Relaxed structures from a DFT study of CH3CH2CH2 adsorbed on Al/Ru-terminated RuAl(110)

They can include metastable forms and reference structures, such as a clean host or a free molecule. Learned potentials proposed many of the starting structures, and made any amorphous part.

A slab (Al32C3H7Ru32), relaxed in rev-vdW-DF2 with the first 32 atoms held:
74
Lattice="10.3674 0 0 -3.4558 9.7744 0 0 0 25" pbc="T T F"
Ru 0.864 1.222 6
Al 3.456 1.222 6
Ru 6.048 1.222 6
Al 8.639 1.222 6
Al 0 3.665 6
Ru 2.592 3.665 6
Al 5.184 3.665 6
Ru 7.776 3.665 6
Ru -0.864 6.109 6
Al 1.728 6.109 6
Ru 4.32 6.109 6
Al 6.912 6.109 6
Al -1.728 8.553 6
Ru 0.864 8.553 6
Al 3.456 8.553 6
Ru 6.048 8.553 6
Al 0 0 8.116
Ru 2.592 0 8.116
Al 5.184 0 8.116
Ru 7.776 0 8.116
Ru -0.864 2.444 8.116
Al 1.728 2.444 8.116
Ru 4.32 2.444 8.116
Al 6.912 2.444 8.116
Al -1.728 4.887 8.116
Ru 0.864 4.887 8.116
Al 3.456 4.887 8.116
Ru 6.048 4.887 8.116
Ru -2.592 7.331 8.116
Al 0 7.331 8.116
Ru 2.592 7.331 8.116
Al 5.184 7.331 8.116
Ru 0.865 1.222 10.216
Al 3.451 1.209 10.249
Ru 6.038 1.23 10.205
Al 8.633 1.215 10.21
Al 0 3.677 10.209
Ru 2.602 3.663 10.202
Al 5.184 3.661 10.227
Ru 7.779 3.664 10.21
Ru -0.878 6.115 10.198
Al 1.722 6.101 10.207
Ru 4.317 6.107 10.211
Al 6.906 6.105 10.223
Ru 0.863 8.548 10.206
Al -1.718 8.58 10.241
Al 3.465 8.557 10.21
Ru 6.059 8.551 10.21
Al 0.002 0.008 12.335
Al 1.668 2.489 12.264
Ru 9.469 2.454 12.291
Al 3.463 4.845 12.336
Al -1.731 4.901 12.341
Ru 0.855 4.911 12.303
Ru 6.053 4.876 12.304
Ru -2.576 7.336 12.296
Al 0.015 7.346 12.301
Ru 2.617 7.295 12.285
Al 5.206 7.32 12.346
Al 1.77 9.727 12.28
Ru 4.335 9.767 12.306
Ru 4.327 2.389 12.379
Al 6.887 2.428 12.351
Ru 2.582 0.054 12.525
C 2.952 1.589 14.089
H -0.685 9.082 14.167
H 3.938 2.189 14.255
H 2.149 2.236 14.491
C 2.985 0.291 14.849
H 4 0.054 15.201
H 0.942 0.413 15.578
C 1.944 0.164 15.959
H -1.543 8.915 16.358
H 2.188 0.851 16.782

A slab (Al32C3H7Ru32), relaxed in rev-vdW-DF2 with the first 32 atoms held:
74
Lattice="10.3674 0 0 -3.4558 9.7744 0 0 0 25" pbc="T T F"
Ru 0.864 1.222 6
Al 3.456 1.222 6
Ru 6.048 1.222 6
Al 8.639 1.222 6
Al 0 3.665 6
Ru 2.592 3.665 6
Al 5.184 3.665 6
Ru 7.776 3.665 6
Ru -0.864 6.109 6
Al 1.728 6.109 6
Ru 4.32 6.109 6
Al 6.912 6.109 6
Al -1.728 8.553 6
Ru 0.864 8.553 6
Al 3.456 8.553 6
Ru 6.048 8.553 6
Al 0 0 8.116
Ru 2.592 0 8.116
Al 5.184 0 8.116
Ru 7.776 0 8.116
Ru -0.864 2.444 8.116
Al 1.728 2.444 8.116
Ru 4.32 2.444 8.116
Al 6.912 2.444 8.116
Al -1.728 4.887 8.116
Ru 0.864 4.887 8.116
Al 3.456 4.887 8.116
Ru 6.048 4.887 8.116
Ru -2.592 7.331 8.116
Al 0 7.331 8.116
Ru 2.592 7.331 8.116
Al 5.184 7.331 8.116
Ru 0.859 1.218 10.205
Al 3.46 1.225 10.218
Ru 6.043 1.223 10.216
Al 8.64 1.234 10.22
Al -0.005 3.667 10.249
Ru 2.588 3.669 10.207
Al 5.182 3.664 10.222
Ru 7.776 3.664 10.205
Ru -0.855 6.107 10.204
Al 1.727 6.103 10.221
Ru 4.323 6.113 10.201
Al 6.913 6.116 10.21
Al -1.736 8.545 10.206
Ru 0.861 8.554 10.207
Al 3.45 8.554 10.218
Ru 6.04 8.559 10.21
Ru 7.768 0.024 12.298
Al 10.36 0.007 12.333
Al 1.757 2.398 12.27
Ru 4.339 2.429 12.333
Al 6.934 2.473 12.344
Al 3.47 4.897 12.305
Ru 6.048 4.91 12.295
Al 8.624 4.909 12.286
Al -0.001 7.277 12.334
Ru 2.578 7.324 12.303
Ru 7.768 7.344 12.304
Al 5.164 7.353 12.342
Ru -0.857 9.73 12.287
Al 1.732 9.76 12.34
Ru -0.848 2.459 12.396
Ru 0.891 4.837 12.402
C 0.611 3.263 14.058
H -0.459 2.888 14.273
H 3.56 2.739 14.394
H 0.541 4.352 14.377
H 1.492 1.457 14.921
C 1.492 2.544 15.117
C 2.925 3.035 15.274
H 2.985 4.131 15.358
H 0.98 2.674 16.089
H 3.399 2.58 16.155

A slab (Al32C3H7Ru32), relaxed in rev-vdW-DF2 with the first 32 atoms held:
74
Lattice="10.3674 0 0 -3.4558 9.7744 0 0 0 25" pbc="T T F"
Ru 0.864 1.222 6
Al 3.456 1.222 6
Ru 6.048 1.222 6
Al 8.639 1.222 6
Al 0 3.665 6
Ru 2.592 3.665 6
Al 5.184 3.665 6
Ru 7.776 3.665 6
Ru -0.864 6.109 6
Al 1.728 6.109 6
Ru 4.32 6.109 6
Al 6.912 6.109 6
Al -1.728 8.553 6
Ru 0.864 8.553 6
Al 3.456 8.553 6
Ru 6.048 8.553 6
Al 0 0 8.116
Ru 2.592 0 8.116
Al 5.184 0 8.116
Ru 7.776 0 8.116
Ru -0.864 2.444 8.116
Al 1.728 2.444 8.116
Ru 4.32 2.444 8.116
Al 6.912 2.444 8.116
Al -1.728 4.887 8.116
Ru 0.864 4.887 8.116
Al 3.456 4.887 8.116
Ru 6.048 4.887 8.116
Ru -2.592 7.331 8.116
Al 0 7.331 8.116
Ru 2.592 7.331 8.116
Al 5.184 7.331 8.116
Ru 0.876 1.216 10.204
Al 3.452 1.22 10.227
Ru 6.047 1.218 10.211
Al 8.641 1.232 10.208
Al -0.004 3.657 10.209
Ru 2.591 3.667 10.209
Al 5.183 3.658 10.222
Ru 7.771 3.675 10.209
Ru -0.864 6.109 10.216
Al 1.74 6.112 10.209
Ru 4.331 6.097 10.198
Al 6.935 6.127 10.242
Al 3.45 8.544 10.207
Ru 6.044 8.549 10.206
Ru 0.859 8.56 10.203
Al -1.738 8.543 10.25
Ru 7.735 0.012 12.285
Al 10.311 0.023 12.272
Al 1.722 2.417 12.348
Ru 4.309 2.444 12.305
Al 6.895 2.46 12.346
Ru 9.492 2.455 12.304
Al -1.72 4.892 12.335
Ru 0.886 4.858 12.29
Al 3.471 4.887 12.34
Ru 6.048 4.903 12.296
Al 0.06 7.289 12.264
Ru 2.617 7.328 12.304
Al 5.192 7.349 12.303
Al 1.688 9.765 12.336
Ru -0.917 9.768 12.379
Ru -2.543 7.343 12.524
C -1.192 8.172 14.08
H 7.072 7.272 14.18
H -0.966 9.298 14.264
H -0.3 7.635 14.458
C -2.413 7.748 14.861
H -3.314 9.726 15.046
H -2.177 6.876 15.489
C -3.12 8.834 15.663
H 6.283 8.479 16.053
H -2.488 9.138 16.512

A slab (Al32C3H7Ru32), relaxed in rev-vdW-DF2 with the first 32 atoms held:
74
Lattice="10.3674 0 0 -3.4558 9.7744 0 0 0 25" pbc="T T F"
Ru 0.864 1.222 6
Al 3.456 1.222 6
Ru 6.048 1.222 6
Al 8.639 1.222 6
Al 0 3.665 6
Ru 2.592 3.665 6
Al 5.184 3.665 6
Ru 7.776 3.665 6
Ru -0.864 6.109 6
Al 1.728 6.109 6
Ru 4.32 6.109 6
Al 6.912 6.109 6
Al -1.728 8.553 6
Ru 0.864 8.553 6
Al 3.456 8.553 6
Ru 6.048 8.553 6
Al 0 0 8.116
Ru 2.592 0 8.116
Al 5.184 0 8.116
Ru 7.776 0 8.116
Ru -0.864 2.444 8.116
Al 1.728 2.444 8.116
Ru 4.32 2.444 8.116
Al 6.912 2.444 8.116
Al -1.728 4.887 8.116
Ru 0.864 4.887 8.116
Al 3.456 4.887 8.116
Ru 6.048 4.887 8.116
Ru -2.592 7.331 8.116
Al 0 7.331 8.116
Ru 2.592 7.331 8.116
Al 5.184 7.331 8.116
Ru 0.865 1.226 10.206
Al 3.446 1.194 10.241
Ru 6.037 1.224 10.21
Al 8.631 1.217 10.209
Al 0.006 3.674 10.207
Ru 2.606 3.659 10.198
Al 5.19 3.669 10.223
Ru 7.779 3.667 10.211
Ru -0.873 6.111 10.202
Al 1.729 6.097 10.209
Ru 4.317 6.11 10.21
Al 6.912 6.112 10.227
Ru 6.058 8.543 10.205
Al -1.723 8.565 10.249
Ru 0.864 8.553 10.216
Al 3.463 8.56 10.21
Ru 7.762 0.007 12.306
Al 10.326 0.047 12.28
Al 1.714 2.428 12.3
Ru 4.305 2.438 12.296
Al 6.89 2.454 12.346
Ru 9.479 2.479 12.285
Al -1.734 4.929 12.336
Ru 0.874 4.863 12.304
Al 3.459 4.873 12.341
Ru 6.043 4.898 12.305
Al 0.061 7.285 12.264
Ru 2.627 7.32 12.291
Al 1.727 9.766 12.334
Al 5.209 7.346 12.351
Ru -2.599 7.385 12.379
Ru -0.853 9.72 12.522
C -1.224 8.188 14.088
H 2.409 0.696 14.161
H -2.209 7.585 14.255
H -0.421 7.542 14.493
C -1.259 9.488 14.845
H -2.276 9.725 15.195
H 0.783 9.372 15.578
C -0.219 9.621 15.955
H 3.266 0.872 16.349
H -0.463 8.938 16.783

A slab (Al32C3H7Ru32), relaxed in rev-vdW-DF2 with the first 32 atoms held:
74
Lattice="10.3674 0 0 -3.4558 9.7744 0 0 0 25" pbc="T T F"
Ru 0.864 1.222 6
Al 3.456 1.222 6
Ru 6.048 1.222 6
Al 8.639 1.222 6
Al 0 3.665 6
Ru 2.592 3.665 6
Al 5.184 3.665 6
Ru 7.776 3.665 6
Ru -0.864 6.109 6
Al 1.728 6.109 6
Ru 4.32 6.109 6
Al 6.912 6.109 6
Al -1.728 8.553 6
Ru 0.864 8.553 6
Al 3.456 8.553 6
Ru 6.048 8.553 6
Al 0 0 8.116
Ru 2.592 0 8.116
Al 5.184 0 8.116
Ru 7.776 0 8.116
Ru -0.864 2.444 8.116
Al 1.728 2.444 8.116
Ru 4.32 2.444 8.116
Al 6.912 2.444 8.116
Al -1.728 4.887 8.116
Ru 0.864 4.887 8.116
Al 3.456 4.887 8.116
Ru 6.048 4.887 8.116
Ru -2.592 7.331 8.116
Al 0 7.331 8.116
Ru 2.592 7.331 8.116
Al 5.184 7.331 8.116
Ru 0.873 1.224 10.208
Al 3.458 1.226 10.203
Ru 6.049 1.217 10.208
Al 8.637 1.224 10.208
Al -0.004 3.667 10.209
Ru 2.588 3.666 10.208
Al 5.179 3.658 10.222
Ru 7.77 3.668 10.214
Ru -0.872 6.111 10.198
Al 1.732 6.107 10.209
Ru 4.325 6.104 10.215
Al 6.916 6.115 10.229
Al 3.461 8.548 10.21
Ru 6.053 8.545 10.203
Ru 0.864 8.562 10.206
Al -1.723 8.559 10.264
Al 10.314 0.039 12.264
Al 1.714 2.434 12.329
Ru 4.286 2.392 12.309
Al 6.885 2.443 12.342
Ru 9.484 2.468 12.296
Al -1.734 4.924 12.343
Ru 0.869 4.873 12.296
Al 3.468 4.863 12.344
Ru 6.048 4.883 12.304
Al 0.05 7.292 12.259
Ru 2.613 7.324 12.299
Al 5.214 7.333 12.347
Al 1.717 9.756 12.333
Ru 4.302 9.773 12.297
Ru -2.565 7.379 12.405
Ru -0.905 9.738 12.468
H -2.289 7.656 14.236
C -1.716 8.689 14.19
H -0.758 8.398 14.664
H 0 0.107 14.783
C -2.47 9.58 15.191
H 1.554 0.741 15.33
H 7.097 7.965 16.417
C -2.676 8.884 16.539
H -1.711 8.606 16.99
H -3.205 9.542 17.244
